According to r²SCAN, Sc6SbO12 (R-3) has a density of states at the Fermi level with spin-orbit coupling of 0.41 per eV per atom.

At the r²SCAN level, Sr2IrCuN (P4/mmm) shows a bulk modulus B of 75 GPa.

At the r²SCAN level, PdCu2Au2Zn2 (C2/m) shows a zinc 3d occupation number per atom of 10 and a normalized first moment of the occupied Zn 3d projected density of states about E_F of -7.59 eV.

At the r²SCAN+U level, CuMgAs2O7 (P21/c) shows a largest local spin moment inside an integration sphere of 0.75 μB and a ΔE (lowest non-altermagnetic order minus lowest altermagnetic order) of -0.6 meV per magnetic atom.

According to HSE, Na2USnSe4 (P2/m) has a computed bandgap energy of 1.48 eV.

At the r²SCAN+rVV10 level, Rb2SnSb2Se6 (P-3) shows an EFG tensor eigenvalue V_zz for Sb of -24.6 ×10²¹ V/m², an asymmetry parameter of the electric field gradient at Sb of 0.00, a Sb quadrupolar coupling constant C_Q (absolute value) of 323 MHz, a highest NQR transition frequency for Sb of 96.8 MHz, an EFG tensor eigenvalue V_zz for Se of -28.1 ×10²¹ V/m² and an asymmetry parameter of the electric field gradient at Se of 0.84.

According to r²SCAN+rVV10, Na3Tl3MgCl8 (R-3m) has a Bader volume averaged over Na sites of 9.2 Å³, a Bader volume averaged over Tl sites of 31.0 Å³, a Bader volume averaged over Mg sites of 5.6 Å³ and a Bader volume averaged over Cl sites of 32.7 Å³.

At the r²SCAN shifted to the HSE06 gap level, Rb8ZrMo6O24 (C2/m) shows a long-wavelength refractive index of 1.82, an ε_inf of 3.32, a refractive index at 589 nm of 1.86, a static electronic birefringence of 0.033, a birefringence Δn at 589 nm of 0.035 and a V_d of 33.